Q: What does r²SCAN give for Y3Co2Ga in P4/mmm (-2.25% biaxial strain in the (001) plane)?
A: The a-axis length is 3.373 Å, the c is 10.67 Å, the theoretical density is 6.214 g/cm^3, the mean nearest-neighbour distance is 2.934 Å, the shortest Y–neighbor distance in the first coordination shell is 2.890 Å and the distance from yttrium to the furthest atom in its first coordination sphere is 3.382 Å.